MgZn2O3 (space group P3m1, trigonal) was studied in AM05 (remark: doubtful: it includes the strain energy of another functional's geometry), where its formation energy equals -1.76 eV per atom.
Sr2CrTaO6 (space group P4/mbm, tetragonal) was studied in LAK (remark: not the ground state; doubtful: it includes the strain energy of another functional's geometry), where its formation energy equals -3.18 eV per atom.
Nb3RhCo4Ir4 (space group P2/m, monoclinic) was studied in HSE06 (remark: doubtful: it includes the strain energy of another functional's geometry), where its formation energy equals -0.28 eV per atom.
CdZn5S5Se (space group P3m1, trigonal) was studied in PBEsol, where its formation energy equals -0.74 eV per atom.
Within HSE06, Cs3AlF6 (space group Fm-3m, cubic) is found to have a formation energy of -3.26 eV per atom.
Within PET-OMAD-S (machine-learned potential), BaCaMg4Bi4 (space group Cmmm, orthorhombic) is found to have a formation energy of -0.55 eV per atom.
Within AM05, AgAuIn2Te4 (space group I-4) (remark: doubtful: it includes the strain energy of another functional's geometry) is found to have a formation energy of -0.16 eV per atom.
Within AM05, Zr6FeSb2 (space group P-62m, hexagonal) (remark: doubtful: it includes the strain energy of another functional's geometry) is found to have a formation energy of -0.57 eV per atom.
Within PET-OMat-S (machine-learned potential), Zr5Al2C3 (space group R-3m, rhombohedral) is found to have a formation energy of -0.76 eV per atom.
NaCuS (space group Cmcm, orthorhombic) was studied in MACE-MPA-0 (machine-learned potential), where its formation energy equals -0.66 eV per atom.
Within PBEsol, La4GePTe2 (space group Imma) (Imma order with 62% unlike pairs) is found to have a formation energy of -1.44 eV per atom.
Ir3CuAl4 (space group Pmmm, orthorhombic) was studied in r2SCAN, where its formation energy equals -0.85 eV per atom.
Within mBEEF, Nb2Co3Cu (space group R-3m, rhombohedral) (remark: doubtful: a missing or small moment may come from starting with too little spin, or none) is found to have a formation energy of 0.01 eV per atom.
Li2HgSnS2Te2 (space group P1, triclinic) was studied in PBEsol, where its formation energy equals -0.54 eV per atom.
Within PBEsol, Ba4SbTe2I (space group Cmme, orthorhombic) (remark: doubtful: it relaxed to a cell whose proportions differ from the given one's by over 8%) is found to have a formation energy of -1.62 eV per atom.
Within rVV10, NbPtSSe3 (space group P3m1, trigonal) is found to have a formation energy of -0.61 eV per atom.